Calculated properties

When RbYHf2N4 (R-3m) (temperature: 300) is calculated with Boltzmann equation in PET-MAD, on a structure that the potential relaxed and DFT didn't, the off-diagonal fraction κOD/κL at 300 K (phonon Boltzmann transport, MLFF) is 2.26 %, the MLIP-BTE ratio of four-phonon to total scattering for heat-conducting modes at T = 300 K is 12.7 %, the thermal-conductivity-weighted median phonon mean free path at 300 K from the BTE with a machine-learning interatomic potential is 20.3 nm, the lattice thermal conductivity along the a axis at 300 K from the Boltzmann transport equation with a machine learning interatomic potential is 11.45 W/m-K, the phononic thermal conductivity κph parallel to the crystallographic b axis at 300 K from the BTE with a machine learning potential (MLP) is 11.45 W/m-K and the κL along c at 300 K (MLIP-BTE) is 4.80 W/m-K. When RhFeLiSi3 (P-3m1) is calculated with r2SCAN meta-GGA, the bulk modulus B0 is 130 GPa. We ran r2SCAN meta-GGA on a (100) slab of NiTaHf (P4/mbm) (spin polarisation off) and found that its WF is 3.92 eV. When IrZnIn2 (P42/mnm) (temperature: 300) is calculated with r2SCAN meta-GGA, the maximum directional lattice thermal conductivity at 300 K from the Boltzmann transport equation with r2SCAN is 3.83 W/m-K, the r2SCAN-BTE orientationally averaged lattice thermal conductivity at 300 K in the isotopically pure limit is 3.84 W/m-K, the four-phonon contribution to the total scattering rate of heat-carrying phonons at 300 K (BTE, r2SCAN) is 7.4 %, the r2SCAN BTE mean free path Λ50 at 50% thermal conductivity accumulation at 300 K is 57.4 nm, the κ_lat along the a axis at 300 K from the phonon Boltzmann equation in r2SCAN is 3.83 W/m-K and the lattice thermal cond. κ_latt ∥ b (T = 300 K, r2SCAN, Boltzmann eq.) is 3.83 W/m-K. We ran rev-vdW-DF2 on MoSiSe2S2 (P3m1) and found that its V/N is 19.5 Å³ per atom. We ran r2SCAN meta-GGA on D019 PtCo3 and found that its net magnetic moment μ is 1.51 μB per atom. When D03 triiron aluminide is calculated with r2SCAN meta-GGA, the V/N is 12.1 Å³ per atom. When Ta2KRb3Cs2O8 (R3) is calculated with r2SCAN meta-GGA, the bulk modulus B0 is 20 GPa. When barium metavanadate (Pbam) is calculated with r2SCAN+rVV10, the V/N is 12.8 Å³ per atom. We ran r2SCAN+U on Tl2PbVO4 (P21/m) and found that its V/N is 22.0 Å³ per atom. When HfZrCu2 (P4mm) is calculated with r2SCAN, quasi-harmonic to first order, the direction-averaged linear expansion coefficient αL(300 K) computed with the r2SCAN functional is 9.9 ×10⁻⁶ K⁻¹, the r2SCAN average linear TEC in the range 300–1000 K is 10.3 ×10⁻⁶ K⁻¹, the Grüneisen γ (300 K, r²SCAN) is 1.58 and the thermal pressure coefficient αK_T at 300 K calculated with r²SCAN is 3.75 MPa/K. When NdCdPO (P4/nmm) (temperature: 300) is calculated with r2SCAN meta-GGA, the maximum directional lattice thermal conductivity at 300 K from the Boltzmann transport equation with r2SCAN is 7.26 W/m-K, the r2SCAN-BTE orientationally averaged lattice thermal conductivity at 300 K in the isotopically pure limit is 5.93 W/m-K, the four-phonon contribution to the total scattering rate of heat-carrying phonons at 300 K (BTE, r2SCAN) is 10.9 %, the r2SCAN BTE mean free path Λ50 at 50% thermal conductivity accumulation at 300 K is 19.2 nm, the κ_lat along the a axis at 300 K from the phonon Boltzmann equation in r2SCAN is 7.26 W/m-K and the lattice thermal cond. κ_latt ∥ b (T = 300 K, r2SCAN, Boltzmann eq.) is 7.26 W/m-K.